DFT results

| Compound | Case | Method | Remark | Result |
|---|---|---|---|---|
| hydroxylated α-cristobalite SiO₂(101) with 4.9 single silanols per nm² | reaction O-H* + SiHCl3 → O-SiHCl2* + HCl (first ligand exchange), 1.63 nm² cell | transition-state theory on ωB97M-V//r2SCAN+rVV10 | r2SCAN+rVV10 missed its lab check on barriers | log rate (base 10, s⁻¹ per free site) with the gas at 1 Torr as the initial state, at 100 °C -4.7; log rate (base 10, s⁻¹ per free site) with the gas at 1 Torr as the initial state, at 200 °C -3.6; log rate (base 10, s⁻¹ per free site) with the gas at 1 Torr as the initial state, at 300 °C -2.9; log rate (base 10, s⁻¹ per free site) with the gas at 1 Torr as the initial state, at 400 °C -2.3; log10 k_ads→TS (k in s⁻¹) at 100 °C 1.0; log10 k_ads→TS (k in s⁻¹) at 200 °C 3.2 |
| otherwise Cl-covered Si(001)-2×1 | reaction Ge2H6(g) → GeH3* + GeH3* (dissociative adsorption) at the two atoms of one dimer (bare Si and bare Si), 2.36 nm² cell | transition-state theory on rev-vdW-DF2//r2SCAN+rVV10 | r2SCAN+rVV10 missed its lab check on barriers; a lower path may exist | log rate (base 10, s⁻¹ per free site) with the gas at 1 Torr as the initial state, at 400 °C 0.5; log rate (base 10, s⁻¹ per free site) with the gas at 1 Torr as the initial state, at 600 °C 0.9; log rate (base 10, s⁻¹ per free site) with the gas at 1 Torr as the initial state, at 800 °C 1.1; log rate (base 10, s⁻¹ per free site) with the gas at 1 Torr as the initial state, at 1000 °C 1.3; log10 k_ads→TS (k in s⁻¹) at 400 °C 6.3; log10 k_ads→TS (k in s⁻¹) at 600 °C 7.8 |
| H-terminated Si(001)-(2×1) | reaction SiH4(g) + H* → SiH3* + H2(g) (exchange with a surface group; the two bonds swap partners) at a surface Ge atom next to Si, 2.36 nm² cell | transition-state theory on ωB97M-V//r2SCAN+rVV10 | not checked against measurements | log rate (base 10, s⁻¹ per free site) with the gas at 1 Torr as the initial state, at 400 °C -15.0; log rate (base 10, s⁻¹ per free site) with the gas at 1 Torr as the initial state, at 600 °C -10.7; log rate (base 10, s⁻¹ per free site) with the gas at 1 Torr as the initial state, at 800 °C -7.9; log rate (base 10, s⁻¹ per free site) with the gas at 1 Torr as the initial state, at 1000 °C -6.0; log10 k_ads→TS (k in s⁻¹) at 400 °C -7.9 |